[r2SCAN] Bi₄O₄TeS (space group Cmmm) (remark: without LO-TO splitting): top zone-centre optical mode = 468 1/cm
[HSE06] palladium nickel fluoride PdNiF₆ (space group R3̄), +2.25% shear, axes [0001] and [112̄0] (remark: without LO-TO splitting): top zone-centre optical mode = 604 1/cm